With DFT-r2SCAN, we obtain for an O atom (bonded to 1 In, 1 Ga and 2 Zn; 2.86 Å from the defect) at interstitial H (charge -1; as a hydroxyl; nearest metals Ga at 2.5 Å, In at 2.6 Å, Zn at 2.8 Å, Zn at 2.9 Å and In at 3.1 Å) in InGaZnO4 in the amorphous state (remark: not checked against measurements; a learned potential made the glass; it may ionize in a larger cell; metals trap two of the electrons, and in HSE06 such forms are almost never as stable as charge +1; without the cell's charged background, about 0.2 eV higher per unit of positive charge; with the core hole its sign may differ) an initial-state O 1s binding-energy shift (relative to its element's mean in the defect-free film) of -0.24 eV and an initial-state O 1s binding-energy shift (relative to the same atom without the defect) of -0.15 eV.